* C10H14N4S2 (space group P21/c): r2SCAN+rVV10 shifted to the HSE06 gap onset of direct absorption at 1 per μm 4.45 eV, theoretical onset above band gap 0.19 eV, onset of direct absorption at 10 per μm 4.53 eV, direct absorption at 589 nm 0.00 per μm, efficiency of an ideal solar cell 0.5 μm thick by direct absorption 0.0 %
* Ti3Rh2Au (space group #123): r²SCAN mean Bader charge (Ti) 1.39 e, mean Bader charge (Rh) -1.45 e, mean Bader charge (Au) -1.27 e
* K4NiO4 (space group P42/nmc): r2SCAN+U quadrupole coupling size (Ni) 50.9 MHz, highest NQR line (Ni) 25.4 MHz, field gradient Vzz (O) 5.61 ×10²¹ V/m², field gradient's asymmetry (O) 0.90, quadrupole coupling size (O) 3.48 MHz, highest NQR line (O) 0.935 MHz
* C12H8Br2N4Ni (space group #58): HSE06 theoretical band gap 2.69 eV
* SnICl (space group #62): r2SCAN+rVV10 bulk over shear modulus 1.50, longitudinal sound speed 2.49 km/s, transverse sound speed 1.48 km/s, mean sound speed 1.64 km/s, Debye temperature 154 K, minimum lattice thermal conductivity 0.30 W/(m K)
* La3Pd3Ge (space group #44): r²SCAN theoretical band gap 0.00 eV
* Ag8Zn2Al (space group #12): r²SCAN absorption of a small sphere in water (400 to 700 nm) 25 μm²/μm³, absorption of a small sphere in water (700 to 1350 nm) 0.88 μm²/μm³
* ammineite (Cu(NH3)2Cl2): r2SCAN+rVV10 electron density of states mass 3.9 m_e, effective density of conduction states at 300 K 1.9e+20 per cm³, distance to the next conduction band of its spin 0.05 eV, hole mass 1.9 m_e, hole density of states mass 9.4 m_e, effective density of valence states at 300 K 7.2e+20 per cm³
* τ-phase U2Co21B6: r²SCAN absorption of a small sphere in water (400 to 700 nm) 12 μm²/μm³, absorption of a small sphere in water (700 to 1350 nm) 3.7 μm²/μm³
* Cs2LiNp2S6 (space group #12): r2SCAN+rVV10 mean Bader basin volume (Cs) 37.1 Å³, mean Bader basin volume (Li) 4.2 Å³, mean Bader basin volume (Np) 18.6 Å³, mean Bader basin volume (S) 33.2 Å³
* Mn2IrO6 (space group #58): HSE06 sizes of the largest moments within atomic spheres (Mn) 2.86 μB, sizes of the largest moments within atomic spheres (Ir) 0.54 μB, sizes of the largest moments within atomic spheres (O) 0.17 μB
* K2TlLaI6 (space group #146): r2SCAN+rVV10 mean Bader basin volume (K) 23.2 Å³, mean Bader basin volume (Tl) 33.6 Å³, mean Bader basin volume (La) 23.2 Å³, mean Bader basin volume (I) 57.6 Å³
* KSb2Cl7 (space group #2): r2SCAN+rVV10 nearest neighbours (Sb–Cl) 2.42 Å, nearest neighbours (K–Cl) 3.20 Å
* FeIn2Te4 (space group #121): r2SCAN+rVV10 electron mass (in the ab plane) 0.42 m_e, electron mass (along c) 0.38 m_e
* LaPt4In (space group #216): r²SCAN field gradient Vzz (La) 0.00 ×10²¹ V/m², field gradient Vzz (In) 0.00 ×10²¹ V/m²
* Fr2WI6 (space group #225): r2SCAN+U+rVV10 distance to the next valence band of its spin 0.00 eV
* HfFe2Si2 (space group I4/mmm): r²SCAN volume 14.0 Å³ per atom
* PbCuTe2O7 (space group #57): r²SCAN net magnetic moment 0.00 μB per atom
* Sc2Rh5SnGe2 (space group #127): r²SCAN interband ε2 (3 eV) 16, interband ε2 (5 eV) 8.2
* C4H4MnN8O2 (space group #14): r2SCAN+rVV10 bulk over shear modulus 3.28, longitudinal sound speed 4.15 km/s, transverse sound speed 1.93 km/s, mean sound speed 2.18 km/s, Debye temperature 297 K, minimum lattice thermal conductivity 0.94 W/(m K)
* C14H16B2FeO4 (space group #12): r2SCAN+rVV10 electron mass (at 2° from the normal to the ab plane) 1.4 m_e, electron mass (at 2° from a) 8.0 m_e
* Ag2CdSiO4 (space group #82): r2SCAN + SOC valence spin splitting 0.00 meV, conduction spin splitting 0.00 meV, conduction spin splitting coefficient α 0.06 eV Å
* C12H17NO7 (space group #5): HSE06 theoretical band gap 6.54 eV
* Ti2MnNiRh2Al2 (space group #115): r²SCAN log moment slope with log volume 18.7, hydrostatic bulk modulus 198 GPa